compound	space group	case	functional	remark	result
ordered Cd0.75Zn0.25S0.5Te0.5	Pm	-	WC	-	formation energy -0.45 eV per atom
PdNiCo2GeSi3	Pm	periodic 2/2 multilayer	DFT-LDA	-	formation energy -0.57 eV per atom
PbTiN2	Ima2	-	PET-OMat-S (machine-learned potential)	-	volume per atom 16.3 Å^3/atom
Sc2Ag4MgAl	P4/nmm	2 + 2 superlattice	DFT (PBEsol)	-	electronic density of states near the Fermi level (within about 0.4 eV) 0.510 states/eV per atom
BAlSb2	P3m1	-	PET-OMat-S (machine-learned potential)	-	formation energy 0.32 eV per atom
ordered Hf0.5Zr1.5CN	Pmm2	periodic 2/2 multilayer	MACE-MPA-0 (machine-learned potential)	-	volume per atom 12.5 Å^3/atom
AgNaO	Pmmm	periodic 1/1 multilayer	MACE-MPA-0+D3(BJ) (machine-learned potential)	-	Hill-averaged shear modulus GH 33.22 GPa; VRH-averaged elastic modulus E 81.00 GPa; maximum zone-centre phonon frequency ω_max of the modelled cell 532.6 1/cm; Poisson's ratio νH in the Hill approximation 0.219; longitudinal sound velocity vl (polycrystalline) 4.189 km/s; vt (polycrystal) 2.513 km/s
PtIrMo4Nb2	Pm	-	DFT-LDA	-	volume per atom 15.4 Å^3/atom
ordered PtS0.5Te0.5	-	two-dimensional crystal	DFT-LDA	doubtful: it includes the strain energy of another functional's geometry	formation energy -0.23 eV per atom
NbZrTa2Si3Ge	Pm	periodic 1/1 multilayer	r2SCAN meta-GGA	-	electronic density of states near the Fermi level (within about 0.4 eV) 0.441 states/eV per atom
ordered CsSn0.5Ge0.5I2Br	Pmmm	periodic 2/2 multilayer	PET-OMat-S (machine-learned potential)	-	formation energy -1.07 eV per atom
WSeTe	-	two-dimensional crystal	rev-vdW-DF2	doubtful	VBM depth below vacuum 5.50 eV
ordered Cd0.5Mg0.25Zn0.25Se0.25Te0.75	Pmm2	periodic 2/2 multilayer	PET-OMat-S (machine-learned potential)	-	formation energy -0.61 eV per atom
BiSnSbS4	-	two-dimensional crystal, two monolayers in the same orientation, sulfur above antimony	rev-vdW-DF2	-	binding energy per unit area between the two layers 0.274 J/m2
ordered Hf1.5Zr0.5SiN	Pm	-	PET-MAD-S 1.6 (machine-learned potential)	-	compression modulus 147 GPa
MnCoP4	P2/m	-	SCAN	-	magnetization M 0.15 μ_B/atom